Simulation summary

Task: estimate the r2SCAN meta-GGA result for intermetallic Ba2Ga5Al3 in P-4m2, No. 115.
Answer: cell volume per atom 22.8 A^3/atom